Simulation summary

bare RuAl(110) surface, C atom (bonded to H, 2 C and Ru; one of 3 alike) of intact adsorbed (2,4-dimethylpentadienyl)(ethylcyclopentadienyl)ruthenium, coverage 1.00 per nm² | PBEsol ΔSCF on r²SCAN+rVV10 geometries (remark: not checked against measurements; partly dissociated, with a bond stretched by over 18%) | core-level C 1s binding-energy shift (relative to C bonded to H, 2 C and Ru in gaseous Ru(EtCp)(dmpd), a mean over 3 such atoms, after adding the adsorbate-free surface's work function) -0.48 eV
hydroxylated α-cristobalite SiO2(101) (single silanols, 4.9 OH/nm²), C atom (in a molecule with no bond to the surface; bonded to 2 H, O and C; one of 3 alike) of intact adsorbed B(OEt)3, coverage 0.61 per nm² | PBEsol ΔSCF on r²SCAN+rVV10 geometries (remark: not checked against measurements) | core-level C 1s binding-energy shift (relative to C bonded to 2 H, O and C in gaseous B(OEt)3) 0.39 eV
4H-SiC, Ti_Si–V_C, 4H polytype, charge +2, on the C site with 4 Si at 1.88 to 1.90 Å and the Si site with 4 C at 1.88 to 1.89 Å, atom: C with 3 Si at 1.88 Å and 1 Ti at 2.00 Å, 2.0 Å from the defect | PBEsol ΔSCF on r²SCAN geometries (remark: such values missed their lab check) | ΔEB(C 1s) relative to the same site in the perfect lattice 0.44 eV | C 1s core-level binding energy shift relative to the average over C sites in the perfect crystal 0.41 eV
bare Ru(0001) surface, C atom (bonded to 2 H and 2 C; one of 2 alike) of intact adsorbed BuSH, coverage 0.99 per nm² | r²SCAN ΔSCF on r²SCAN+rVV10 geometries (remark: not checked against measurements; at best metastable, as a reacted form is lower; the hole is probably overscreened in this small cell) | core-level C 1s binding-energy shift (relative to C bonded to 2 H and 2 C in gaseous BuSH, the lower in binding energy of 2 such, after adding the adsorbate-free surface's work function) -0.69 eV | initial-state part of the C 1s shift (relative to C bonded to 2 H and 2 C in gaseous BuSH, the lower in binding energy of 2 such, after adding the adsorbate-free surface's work function) 0.96 eV | final-state (screening) part of the C 1s shift (relative to C bonded to 2 H and 2 C in gaseous BuSH, the lower in binding energy of 2 such, after adding the adsorbate-free surface's work function) -1.65 eV
β-Si3N4(0001) with 6.0 NH2 and 6.0 NH per nm², C atom (in a molecule with no bond to the surface; bonded to 3 H and C; one of 3 alike) of intact adsorbed (2,4-dimethylpentadienyl)(ethylcyclopentadienyl)ruthenium, coverage 0.67 per nm² | r²SCAN ΔSCF on r²SCAN+rVV10 geometries (remark: not checked against measurements) | core-level C 1s binding-energy shift (relative to C bonded to 3 H and C in gaseous Ru(EtCp)(dmpd), C-C 1.50 Å) -0.48 eV | initial-state part of the C 1s shift (relative to C bonded to 3 H and C in gaseous Ru(EtCp)(dmpd), C-C 1.50 Å) 0.18 eV | final-state (screening) part of the C 1s shift (relative to C bonded to 3 H and C in gaseous Ru(EtCp)(dmpd), C-C 1.50 Å) -0.66 eV
surface-hydroxylated m-HfO2(-111) (2.3 OH_t and 2.3 OH_br per nm²), C atom (bonded to 2 H and 2 C; one of 2 alike) of intact adsorbed BuSH, coverage 0.76 per nm² | r²SCAN ΔSCF on r²SCAN+rVV10 geometries (remark: not checked against measurements) | core-level C 1s binding-energy shift (relative to C bonded to 2 H and 2 C in gaseous BuSH, the lower in binding energy of 2 such) -0.78 eV | initial-state part of the C 1s shift (relative to C bonded to 2 H and 2 C in gaseous BuSH, the lower in binding energy of 2 such) 0.27 eV | final-state (screening) part of the C 1s shift (relative to C bonded to 2 H and 2 C in gaseous BuSH, the lower in binding energy of 2 such) -1.05 eV
ZrO2(-111) (monoclinic, clean surface), C atom (bonded to 3 H and C; one of 2 alike) of intact adsorbed iPrOH, coverage 0.75 per nm² | r²SCAN ΔSCF on r²SCAN+rVV10 geometries (remark: not checked against measurements) | C 1s XPS binding-energy shift relative to C bonded to 3 H and C in gaseous propan-2-ol, mean over 2 such atoms -0.37 eV | initial-state part of the C 1s shift (relative to C bonded to 3 H and C in gaseous iPrOH, a mean over 2 such atoms) 0.69 eV | final-state (screening) part of the C 1s shift (relative to C bonded to 3 H and C in gaseous iPrOH, a mean over 2 such atoms) -1.06 eV
nitrogen-containing SiO2 on the ±(0001) surfaces of 4H-SiC, C atom (bonded to 4 Si at 1.87 to 1.90 Å; 2.4 Å from the defect's centre; 3.3 Å into the 4H-SiC from the interface at the C face (000-1) of 4H-SiC) at interstitial H (charge 0; spin moment 1 μB; 2.1 Å into the 4H-SiC from the interface at the C face (000-1) of 4H-SiC) in a stack | PBEsol ΔSCF on HSE06 geometries (remark: atoms' shifts narrowly missed their lab check; one small model of the interface; the mean of any spin-split line) | C 1s binding energy shift with respect to the average in the interior of defect-free 4H-SiC 0.06 eV
hydroxyl-terminated α-Al2O3(0001) at a bridging OH coverage of 15.3 nm⁻², C atom (in a molecule with no bond to the surface; bonded to 3 H and C; one of 2 alike) of intact adsorbed acetylacetone (enol), coverage 0.73 per nm² | PBEsol ΔSCF on r²SCAN+rVV10 geometries (remark: not checked against measurements) | core-level C 1s binding-energy shift relative to C bonded to 3 H and C in gaseous Hacac, a mean over 2 such atoms -1.28 eV
Mo(110)-(2×1)-O (θ = 1/2, 3-fold hollow sites), C atom (in C4H9O; bonded to 3 H and C; one of 3 alike) of reacted Hf(OtBu)4 (split into C12H27HfO3 (on O) and C4H9O (on Mo)), coverage 0.55 per nm² | r²SCAN ΔSCF on r²SCAN+rVV10 geometries (remark: not checked against measurements; other products may be lower) | core-level C 1s binding-energy shift (relative to C bonded to 3 H and C in gaseous Hf(OtBu)4, after adding the adsorbate-free surface's work function) -0.66 eV | initial-state part of the C 1s shift (relative to C bonded to 3 H and C in gaseous Hf(OtBu)4, after adding the adsorbate-free surface's work function) 1.01 eV | final-state (screening) part of the C 1s shift (relative to C bonded to 3 H and C in gaseous Hf(OtBu)4, after adding the adsorbate-free surface's work function) -1.67 eV
Ti3AlC–monoclinic HfO2–Ti3AlC junction with all three layers (001)-oriented, C atom (bonded to 6 Ti at 2.02 to 2.15 Å; 3.0 Å from the defect's centre; 2.1 Å into the electrode from the electrode's other outer plane) at interstitial F (4.1 Å into the electrode from the electrode's outer plane) in a stack | LAK ΔSCF on r²SCAN geometries (remark: atoms' shifts narrowly missed their lab check; one small model of the interface; the stack's own moments are left out) | C 1s BE shift vs. the same atom without the defect 0.07 eV
OH/H-terminated Si(100)-(2×1) (one of each per dimer, all OH on the same side of the dimer row), C atom (in a molecule with no bond to the surface; bonded to 3 H and N; one of 2 alike) of intact adsorbed 1,3-dimethylimidazol-2-ylidene, coverage 0.85 per nm² | PBEsol ΔSCF on r²SCAN+rVV10 geometries (remark: not checked against measurements; the surface is metastable, as it has a lower form; at best metastable, as a reacted form is lower) | core-level C 1s binding-energy shift (relative to C bonded to 3 H and N in gaseous IMe) -0.31 eV
amorphous InGaZnO4 with 6.9 OH groups/nm², C atom (bonded to H and 2 C; one of 3 alike) of intact adsorbed pyridine, coverage 0.86 per nm² | PBEsol ΔSCF on r²SCAN+rVV10 geometries (remark: not checked against measurements; one small patch, and a learned potential made the glass; the surface is metastable, as it has a lower form; a bond of the surface opens) | C 1s XPS binding-energy shift relative to C bonded to H and 2 C in pyridine vapour, averaged over 3 such atoms -0.68 eV
bare Co(0001), C atom (bonded to 3 H and C; 2.7 Å above the adsorbate-free surface's top heavy atom) of intact adsorbed AlEt3, coverage 1.19 per nm² | r²SCAN ΔSCF on r²SCAN+rVV10 geometries (remark: not checked against measurements; partly dissociated, with a bond stretched by over 18%; at best metastable, as a reacted form is lower) | core-level C 1s binding-energy shift (relative to C bonded to 3 H and C in gaseous AlEt3, after adding the adsorbate-free surface's work function) -0.98 eV | initial-state part of the C 1s shift (relative to C bonded to 3 H and C in gaseous AlEt3, after adding the adsorbate-free surface's work function) 1.55 eV | final-state (screening) part of the C 1s shift (relative to C bonded to 3 H and C in gaseous AlEt3, after adding the adsorbate-free surface's work function) -2.53 eV
bare Ta(110) surface, C atom (in C10H8Mg; bonded to H, 2 C and Mg; one of 5 alike) of reacted MgCp2 (split into C10H8Mg (on Ta) and 2 × H (on Ta)), coverage 0.81 per nm² | PBEsol ΔSCF on r²SCAN+rVV10 geometries (remark: not checked against measurements; other products may be lower) | core-level C 1s binding-energy shift (relative to C bonded to H, 2 C and Mg in gaseous MgCp2, after adding the adsorbate-free surface's work function) -0.72 eV
NH-terminated TiN(111) (1 ML of NH on the sites of the next N layer), C atom (in C4H10AlO; bonded to 3 H and C; one of 2 alike) of the adsorbed product of the step N-H* + AlMe2(OiPr) → N-AlMe(OiPr)* + CH4, coverage 1.08 per nm² | RPBE ΔSCF on r²SCAN+rVV10 geometries (remark: not checked against measurements; an idealized termination; the product may have lower forms; the hole is probably overscreened in this small cell) | core-level C 1s binding-energy shift (relative to C bonded to 3 H and C in gaseous AlMe2(OiPr), after adding the adsorbate-free surface's work function) -2.02 eV
bare AlN(10-10) surface, C atom (in C2H6N; bonded to 3 H and N; C-N 1.42 Å) of reacted HfCp(NMe2)3 (split into C9H17HfN2 (on Al and N) and C2H6N (on Al)), coverage 0.59 per nm² | r²SCAN ΔSCF on r²SCAN+rVV10 geometries (remark: not checked against measurements; other products may be lower) | C 1s CLS (reference: C bonded to 3 H and 1 N in CpHf(NMe2)3 gas) -0.29 eV | C 1s XPS binding energy shift due to initial-state effects, relative to C attached to 3 H and N in HfCp(NMe2)3 precursor vapor 1.06 eV | core-hole screening contribution to the C 1s BE shift (referenced to C with 3 H and one N as bonded neighbors in HfCp(NMe2)3 vapor) -1.35 eV
bare W(110) surface, C atom (bonded to H, N and 2 C; one of 2 alike) of intact adsorbed SiH3(NiPr2), coverage 0.88 per nm² | r²SCAN ΔSCF on r²SCAN+rVV10 geometries (remark: not checked against measurements; partly dissociated, with a bond stretched by over 18%; at best metastable, as a reacted form is lower; the hole is probably overscreened in this small cell; a charge-transfer final state, so the main line may lie higher) | core-level C 1s binding-energy shift (relative to C bonded to H, N and 2 C in gaseous SiH3(NiPr2), after adding the adsorbate-free surface's work function) -0.68 eV | final-state (screening) part of the C 1s shift (relative to C bonded to H, N and 2 C in gaseous SiH3(NiPr2), after adding the adsorbate-free surface's work function) -1.49 eV